We ran r²SCAN on BaPdGe3 (space group Cmcm) and found that its volume-specific absorption cross-section σ_abs/V of a small sphere in H₂O (400–700 nm) is 18 μm²/μm³ and its volume-specific absorption cross-section σ_abs/V of a small sphere in H₂O (700–1350 nm) is 4.7 μm²/μm³.